DFT results

## reaction HCl* → Cl* + H* on Si-terminated CoSi2(111) precovered with 2.0 Co(Cp) per nm², 1.49 nm² cell
harmonic transition-state theory on rev-vdW-DF2 results
remark: this method missed its lab check on clean surfaces' barriers; the barrier may be too low, as DFT didn't follow the whole path
log10 of the forward rate constant in s⁻¹ (200 °C): 13.0
log10 of the forward rate constant in s⁻¹ (300 °C): 13.1
log10 of the forward rate constant in s⁻¹ (400 °C): 13.1
log10 of the backward rate constant in s⁻¹ (300 °C, per site at unit coverages): 5.0

## non-crystalline HfO2 with 6.7 surface OH groups per square nanometer, reaction SiMe(NMe2)3 → SiMe(NMe2)2* + NMe2* (SiMe(NMe2)3 = tris(dimethylamino)(methyl)silane), 1.19 nm² cell
r2SCAN+rVV10 results
remark: not checked against measurements; one patch of a glass that a learned potential made; other bonds change too
reaction energy (from the separated reactants to the adsorbed products): -1.02 eV

## reaction of [NbO(OH)3(H2O)2] with C2H8O7P2 in water to give [NbO(C2H6O7P2)(OH)(H2O)2] and 2 H2O, ligand, in any protonation state: 1-hydroxyethane-1,1-diphosphonate
PBE0-D3(BJ)/SMD//B3LYP-D4 with no outer waters results
remark: not checked against measurements, and ωB97M-V/SMD's mean absolute error on binding constants is 8.1 log units
log10 of the equilibrium constant at 25 °C: 13.8

## Ta(CH3)(NH2)Cl2* + CH3* formation from Ta(CH3)2(NH2)Cl2* on the (10-11) plane of ε-TaN with a terminating N layer
optB88-vdW//rev-vdW-DF2 results
remark: this method puts whole depositions too far uphill
reaction energy (each species adsorbed separately): -0.98 eV